First-principles data

Crystal  Space group  System  Method  Remark  Result
SbBrCl3  P1  tellurium replacing bromine (Te_Br) (site 1 of 2), 1 in 6  rVV10  -  net spin magnetic moment per cell 1 μB; largest single-site spin moment (m_max) 0.372 μB
Co2PdNi  P-6m2  neutral carbon in an interstitial position (C_i), 36-atom cell  DFT-r2SCAN  doubtful  net spin magnetic moment per cell 42.66 μB
PtPdNi2  P4/mmm  neutral nickel-site vacancy (V_Ni), 32-atom cell  DFT-r2SCAN  doubtful  net spin magnetic moment per cell 18.22 μB
MgHfO3  R-3  neutral interstitial hafnium (Hf_i), 40-atom cell  DFT-r2SCAN  -  net spin magnetic moment per cell 2 μB
Mn2CoAl  F-43m  rhodium replacing cobalt (Rh_Co), 1 in 8  TM  doubtful: the moment doesn't fit the electron count, so bands are partly filled on this k-mesh  net spin magnetic moment per cell 63.09 μB; largest single-site spin moment (m_max) 3.484 μB
theta-Al2O3  -  arsenic replacing oxygen (As_O) (site 1 of 3), 1 in 36  DFT-r2SCAN  doubtful: the cell isn't fully relaxed  net spin magnetic moment per cell 1 μB; largest single-site spin moment (m_max) 0.336 μB
Mg6ZrS8  I4/mmm  phosphorus replacing sulfur (P_S) (6-fold site), 1 in 16  HLE16  doubtful  net spin magnetic moment per cell 0.999 μB; largest single-site spin moment (m_max) 0.356 μB
wolframite InNbO4  -  silver replacing indium (Ag_In), 25% Ag  AM05  doubtful: the moment doesn't fit the electron count, so bands are partly filled on this k-mesh  net spin magnetic moment per cell 1.895 μB; largest single-site spin moment (m_max) 0.656 μB
Rb2NaInI4  P2/m  sulfur replacing iodine (S_I) (next to 2 In, 1 Na and 3 Rb), 1 in 16  r2SCAN+D3(BJ)  -  net spin magnetic moment per cell 1 μB; largest single-site spin moment (m_max) 0.207 μB
wolframite-type ScNbO4  -  yttrium replacing niobium (Y_Nb), 1 in 4  PBEsol+SOC  -  net spin magnetic moment per cell 1.999 μB; largest single-site spin moment (m_max) 0.257 μB; highest atom-resolved orbital moment m_L in absolute value 0.002 μB
BaZrWN4  P21/m  neutral zirconium-site vacancy (V_Zr), 28-atom cell  MS-PBEl  -  net spin magnetic moment per cell 2 μB; largest single-site spin moment (m_max) 0.421 μB
CaSnP2O8  C2/m  Sb substituting for Sn, 1 in 4  DFT-r2SCAN  -  net spin magnetic moment per cell 1 μB; largest single-site spin moment (m_max) 0.228 μB